Computed values

According to DFT (r2SCAN), L21 AlVCo2 has a V/N of 12 Å3/atom.
At the r²SCAN+rVV10 level, monoclinic TiN4O12 (space group P2_1/c) shows a depth of the hole polaron level of 2.98 eV and an energy gain upon hole self-trapping of 1.06 eV.
According to DFT (r2SCAN), Ca2NiGa (space group R3m) has a bulk modulus B_0 of 29 GPa.
According to hybrid DFT (HSE06), triclinic bismuth indium sulfide (BiInS2) (space group P-1) has a calculated band-gap energy of 1.2 eV.
At the DFT (r2SCAN) level, the (10-11) surface of hexagonal intermetallic Ho2RuIr3 (space group P6_3/mmc) shows an E_surf of 2.2 J/m².
According to DFT (r2SCAN), orthorhombic holmium platinum germanide (HoPtGe) (space group Pnma) (remark: 4f moments left out) has a net spin moment of 0.0 Bohr magnetons per atom.
At the r²SCAN+U level, interstitial boron in monoclinic lanthanum nickel oxide (La15Ni8O32) (space group Cm) shows a binding energy for single-B insertion of 4.80 eV, a relaxation volume Ω_rel of an interstitial boron atom of 24.5 Å^3 and a M_tot(host cell + one B atom) − M_tot(host cell) of 3 μ_B.
At the DFT (r2SCAN) level, the (411) surface of orthorhombic intermetallic Ba3Ag4Cd4 (space group Immm) shows a work function Φ of 2.8 eV.
At the DFT (r2SCAN) level, orthorhombic intermetallic Pr2Cu5Al5 (space group Pmmm) shows a current spin polarization (I_maj − I_min)/(I_maj + I_min) of 0.00 %, a minimum plasma frequency over all directions of 3.46 eV, a largest principal plasma frequency of 4.22 eV, a ρλ product of 16.8 10⁻¹⁶ Ω m², a resistivity × electron MFP, best axis of 14.1 10⁻¹⁶ Ω m² and a resistivity × electron MFP, worst axis of 20.0 10⁻¹⁶ Ω m².
At the DFT (r2SCAN) level, Sn as a dilute alloying solute in tetragonal zirconium silicide (Zr3Si) (space group P4_2/n) shows an E_sol(Sn_Si) of -1.40 eV, an E_sol(Sn_Si) at the solubility limit of 0.41 eV, a change in supercell volume on replacing one silicon atom with tin of 11.1 Å^3 and a binding energy between a vacancy and substitutional tin on the silicon site of 0.00 eV.
At the DFT (r2SCAN) level, the (010) surface of monoclinic HgCu2GeTeSe3 (space group Cm) (remark: on (010), next to Cu, Hg and Se) shows a r²SCAN co-adsorption energy of adjacent H2 fragments of 0.22 eV.
At the r²SCAN+rVV10 level, the (0001) surface of ScSnO2 (space group R-3m) shows an E_surf of 0.6 J/m².